DFT results

Q: What does r2SCAN+rVV10 give for H2O adsorbed on a full inhibitor layer of acetic acid (bound by AcOH + OH* → C2H3O2* + H2O; 6.7 per nm²) on amorphous HfO2 with 6.7 OH per nm² (1.19 nm² cell) (remark: one patch of a glass that a learned potential made)?
A: The harmonic entropy of adsorption (250 °C, 1 bar) is -142 J/(mol K).

Q: What does r2SCAN+rVV10 give for (2,4-dimethylpentadienyl)(ethylcyclopentadienyl)ruthenium adsorbed on bare Mo(110) slab (A = 1.12 nm² per cell) (remark: crowded by its periodic images; the adsorbed molecule has a nearly broken bond)?
A: The harmonic entropy of adsorption (250 °C, 1 bar) is -209 J/(mol K).